Calculated properties

Q: What does DFT-r2SCAN give for ZnGaNO [Pca21] (+3% uniaxial strain along [100])?
A: The longest Ga–X distance (X = first-shell neighbor) is 1.942 Å and the mean transverse normal strain is -0.867 %.

Task: estimate the DFT-r2SCAN result for V2WTaC4 [C2/m, #12] (remark: doubtful: the average over energy may be far from the value at the Fermi level itself, and can even change the other way).
Answer: N(E) within ~0.2 eV of EF 0.423 states/eV per atom

Q: What does DFT-r2SCAN give for Sn2GePb5 [Imm2, #44]?
A: The N(E) within ~0.4 eV of EF is 0.213 states/eV per atom.

Task: estimate the rVV10 result for C16F8I2 [P2_1/c, #14] (under 8 GPa).
Answer: mh* (harmonic average over directions) 1.526 m0

Task: estimate the SevenNet-0 (machine-learned potential) result for ZnCu3Ca2 [R-3m, #166].
Answer: min. optical phonon freq. at Γ (imag. as negative) 73.40 cm^-1

Task: estimate the GFN1-xTB (tight binding) result for CuAg7 [C2/m, #12].
Answer: mean atomic volume 18.3 Å^3/atom

Q: What does PET-OMat-S (machine-learned potential) give for InRu4Sc5 [P4/mmm, #123]?
A: The mean atomic volume is 17.8 Å^3/atom.

Task: estimate the DFT-PBEsol result for Bi2LaO4Cl [P4/mmm, #123] (ε_biax = +1% in the (001) plane).
Answer: CBM effective mass 0.27 m0

Task: estimate the DFT (LDA) result for NbMo [Cmmm].
Answer: N(E) within ~0.2 eV of EF 0.587 states/eV per atom, average Fermi velocity 8.072 10⁵ m/s and structural energy difference relative to the Imm2 form 15.23 meV/atom

Q: What does LAK give for NiRu3 [Pmm2, #25] (ε_biax = -0.75% in the (001) plane)?
A: The mean atomic volume is 13.3 Å^3/atom.

Q: What does DFT-r2SCAN give for ordered NiGeTe0.5Se0.5 [P2_1, #4] (lattice fixed to that of Pt2Ge2TeSe)?
A: The calculated VBM–CBM gap is 0.00 eV.

Task: estimate the DFT-HSE06 result for ReTe2 [Pa-3, #205].
Answer: calculated VBM–CBM gap 0.00 eV

Task: estimate the DFT-PBEsol result for In2CaSe4 [P-42m, #111].
Answer: min. optical phonon freq. at Γ (imag. as negative) 48.82 cm^-1

Task: estimate the DFT (LDA) result for C12H10Cl2HgN2O4 [P-1, #2] (remark: doubtful).
Answer: mh* (harmonic average over directions) 2.784 m0

Task: estimate the DFT-HSE06 result for Pd8Ni3Pt [P1].
Answer: N(E) within ~0.4 eV of EF 0.393 states/eV per atom, spin polarisation in the vicinity of the Fermi level -36.29 % and largest on-site spin moment 1.469 μB

Task: estimate the DFT-HSE06 result for Zn3Hg2Mg2S7 [Cm, #8].
Answer: calculated VBM–CBM gap 2.42 eV